| crystal | case | functional | remark | result |
|---|---|---|---|---|
| reaction CH$_{3}$CH(CH)NC(CH$_{3}$)NCH(CH$_{2}$)CH$_{3}$* + O* → CH$_{3}$CH(CH)NC(CH$_{3}$)NCH(CH)CH$_{3}$* + OH* on the Co(0001) surface | - | r2SCAN+rVV10//rev-vdW-DF2 | the same calculation in rev-vdW-DF2 missed its lab check; its magnetic state may differ from rev-vdW-DF2's; the barrier may be far too high, as the path may not begin at the reactant's lowest pose | activation energy E$_{a}$ (reference: reactants adsorbed separately) 1.18 eV |
| Rh(acac)3* + O* → Rh(CH$_{3}$C(O)CHC(CH$_{2}$)O)(acac)2* + OH* on Rh(100) | acac: acetylacetonate | RPBE//rev-vdW-DF2 | - | activation energy E$_{a}$ (reference: reactants adsorbed separately) 0.75 eV |
| reaction H2* + Cl* → HCl* + H* on Ni/Si-terminated NiSi(010) (axes b < a < c) | - | optB88-vdW//rev-vdW-DF2 | the same calculation in rev-vdW-DF2 missed its lab check | activation energy E$_{a}$ (reference: reactants adsorbed separately) 0.87 eV |
| surface reaction H$_{2}$O(ads) + Br(ads) → HBr(ads) + OH(ads) on Mo(321) bearing 6.3 preadsorbed Br per nm² | 1.11 nm² surface supercell | rev-vdW-DF2 | this method missed its lab check on clean surfaces' barriers; the saddle has no imaginary mode on a rigid slab; the saddle is mainly another motion than the bond's breaking | activation energy E$_{a}$ (reference: reactants adsorbed separately) 0.87 eV; reverse activation energy relative to the separately adsorbed products 0.19 eV |
| Ir(100) surface reaction C$_{6}$H$_{6}$* + O* → c-CCHCHCHCHCH* + OH* | - | optB88-vdW//rev-vdW-DF2 | the same calculation in rev-vdW-DF2 missed its lab check | activation energy E$_{a}$ (reference: reactants adsorbed separately) 1.17 eV |
| adsorbed TiBr$_{4}$ reacting with adsorbed Al to give adsorbed TiBr$_{3}$ plus adsorbed AlBr on the Al-terminated (110) surface of Al$_{3}$Ti precovered with 17.1 Al per nm² | 1.4 nm² surface supercell | r2SCAN+rVV10//rev-vdW-DF2 | the same calculation in rev-vdW-DF2 missed its lab check on clean surfaces' barriers; the surface itself rearranges; the layer rearranges into a higher form than its reference, and a lower one may exist; the path may rise further; only an estimate, as no saddle converged | activation energy E$_{a}$ (reference: reactants adsorbed separately) 0.06 eV |
| the reaction AlH2* + CuI* → AlH2I* + Cu* on Cu(111) | - | RPBE//rev-vdW-DF2 | - | activation energy E$_{a}$ (reference: reactants adsorbed separately) 0.14 eV |
| the reaction SiH4* + Cl* → SiH3* + HCl* on Si-terminated CoSi2(111) precovered with 9.9 Cl per nm² | 1.12 nm² cell | optB88-vdW//rev-vdW-DF2 | the same calculation in rev-vdW-DF2 missed its lab check on clean surfaces' barriers; the surface itself rearranges; the layer rearranges into a lower form than its reference; the layer has a lower arrangement that the search missed; the barrier may be too high, as the path starts above the reactants' lowest state; the layer rearranges into a higher form than its reference, and a lower one may exist; may include a further rebuilding of the surface | activation energy E$_{a}$ (reference: reactants adsorbed separately) 2.66 eV |